Computed values

| formula | symmetry | theory | result |
|---|---|---|---|
| LiGaBr4 | P21/c | r²SCAN+rVV10 | average effective mass of the heavier carrier 4.49 m_e; electron–hole mass asymmetry (larger mean mass divided by smaller) 7.30 |
| cubic I6 Na1 Rb2 Sc1 | Fm-3m | r²SCAN+rVV10 | average effective mass of the heavier carrier 2.41 m_e; electron–hole mass asymmetry (larger mean mass divided by smaller) 2.02 |
| KCdGeAs2 | P-1 | r²SCAN+rVV10 | average effective mass of the heavier carrier 0.90 m_e |
| orthorhombic Cl2 I1 Rb1 | Pnma | r²SCAN+rVV10 | average effective mass of the heavier carrier 3.82 m_e; electron–hole mass asymmetry (larger mean mass divided by smaller) 1.45 |
| orthorhombic S3 Sn1 Sr1 | Pnma | DFT-r2SCAN | average effective mass of the heavier carrier 1.02 m_e |
| monoclinic Ba1 O3 Te1 | P21/m | DFT-r2SCAN | average effective mass of the heavier carrier 2.21 m_e; electron–hole mass asymmetry (larger mean mass divided by smaller) 1.33 |
| InGa3AsP3 | Amm2 | r²SCAN+rVV10 | average effective mass of the heavier carrier 0.29 m_e |
| hexagonal Mg1 Na2 Sn1 | P63/mmc | r²SCAN+rVV10 | average effective mass of the heavier carrier 0.52 m_e; contrast between the preferred directions of electrons and holes 6.7 |